DFT results

## NaBe4As3 (R-3m)
DFT (r2SCAN) results
electron effective mass m*: 0.32 mₑ

## CsMg3ZnSbAs2 (Pmm2)
DFT (r2SCAN) results
electron effective mass m*: 0.19 mₑ

## HgRb2Se2 (C2/m)
DFT-PBEsol results
electron effective mass m*: 0.34 mₑ

## K2LaNb5O15 (P4/mbm), -1.2% biaxial strain in the (001) plane
DFT (r2SCAN) results
electron effective mass m*: 0.75 mₑ

## MoSr3O6 (P21/c), (100) biaxial strain, ε∥ = +2%, ε⊥ = 0
DFT (r2SCAN) results
electron effective mass m*: 1.08 mₑ

## Mg2Cd2HgTe5 (Cm), +2% biaxial strain in the (001) plane, other dimensions held
DFT-PBEsol results
electron effective mass m*: 0.08 mₑ

## Hf2SnSrO6 (R3)
LDA+U results
electron effective mass m*: 1.25 mₑ

## C8H22N2O20 (P-1), external pressure of 3 GPa
rVV10 results
remark: doubtful
electron effective mass m*: 7.42 mₑ

## Zn2Cd5Se7 (R3m), +0.5% biaxial strain parallel to (0001)
DFT-PBEsol results
electron effective mass m*: 0.06 mₑ

## Ru2As3P (Pm)
TASK results
electron effective mass m*: 0.64 mₑ

## indium monosulfide (P63/mmc)
HSE06+D3 results
electron effective mass m*: 0.20 mₑ
experiment: InS (orthorhombic, Pnnm): electron mass 0.4 m_e

## ZnPb4S5 (R-3m)
DFT (r2SCAN) results
electron effective mass m*: 0.28 mₑ